Calculated properties

Compound; System; Method; Remark; d_min(C–Ni), adsorbate C to surface Ni [angstrom]; d_min(N–Ni), adsorbate N to surface Ni [angstrom]; Intramolecular C–N bond length of the adsorbed species [angstrom]
CN adsorbed on Ni-terminated δ-Ni₂Si(100) (axes b < a < c) precovered with 8.6 SiCl per nm²; lateral cell area: 1.05 nm²; rev-vdW-DF2; the layer has a lower arrangement that the search missed; 1.82; 2.01; 1.19